{"compound": "Sn2Si3C4Ge", "space_group": "Cm", "system": "+2% biaxial strain in the (001) plane", "method": "r2SCAN", "average volume per atom [A^3/atom]": 15.0}